Task: estimate the vdW-DF-cx result for intermetallic Mn2Au3 (space group I4/mmm).
Answer: near-Fermi-level density of states (DOS, window half-width ≈ 0.2 eV) 0.440 states/eV per atom, spin polarization near the Fermi level -29.54 % and maximum atom-resolved spin moment 3.827 μB

Task: estimate the DFT-LDA result for Ti2AlC MAX phase (space group P63/mmc).
Answer: near-Fermi-level density of states (DOS, window half-width ≈ 0.2 eV) 0.347 states/eV per atom